First-principles data

Within r²SCAN with HSE06 band edges, a vanadium interstitial in V2CaO6 [C2/m] is found to have a transition level above valence band (+4/+3) of 1.45 eV, a transition level below conduction band (+4/+3) of 3.06 eV, a transition level above valence band (+1/0) of 3.28 eV, a transition level below conduction band (+1/0) of 1.23 eV, a transition level above valence band (0/-1) of 3.55 eV and a transition level below conduction band (0/-1) of 0.95 eV.

Within hybrid DFT (HSE06), molybdenum on the scandium site in Mo3Sc2O12 [Pbcn] (remark: further charges may be stable) is found to have a transition level above valence band (+3/+2) of 1.59 eV, a transition level below conduction band (+3/+2) of 3.55 eV, a transition level above valence band (+2/+1) of 2.39 eV, a transition level below conduction band (+2/+1) of 2.76 eV, a transition level above valence band (+1/0) of 3.16 eV and a transition level below conduction band (+1/0) of 1.98 eV.

A vacancy on the strontium sublattice in PtMgSr3O6 [R-3c] was studied in hybrid DFT (HSE06) (remark: further charges may be stable), where its transition level above valence band (-1/-2) equals 0.81 eV and its transition level below conduction band (-1/-2) equals 3.68 eV.

A substitutional bismuth dopant complexed with a substitutional bismuth dopant in diamond-cubic Ge [Fd-3m] was studied in hybrid DFT (HSE06), where its transition level above valence band (+2/0) equals 0.46 eV and its transition level below conduction band (+2/0) equals 0.29 eV.

A vacancy on the nitrogen sublattice in C20H44Li2N4 [P-1] (2i position, fractional coordinates 0.11, 0.59, 0.21) was studied in r²SCAN+rVV10 with HSE06 band edges (remark: further charges may be stable), where its transition level above valence band (+1/-1) equals 2.65 eV and its transition level below conduction band (+1/-1) equals 1.69 eV.

Within hybrid DFT (HSE06), S on As's site in TaRuAs [F-43m] is found to have a transition level above valence band (+1/0) of 1.33 eV and a transition level below conduction band (+1/0) of 0.00 eV.

Within r²SCAN+rVV10 with HSE06 band edges, N on Se's site in BiAl2Se4 [P4/nnc] (remark: further charges may be stable) is found to have a transition level above valence band (+1/-1) of 0.66 eV and a transition level below conduction band (+1/-1) of 2.36 eV.

Interstitial Cd in wurtzite CdSe [P63mc] was studied in hybrid DFT (HSE06) (remark: further charges may be stable), where its transition level above valence band (+2/+1) equals 1.44 eV and its transition level below conduction band (+2/+1) equals 0.14 eV.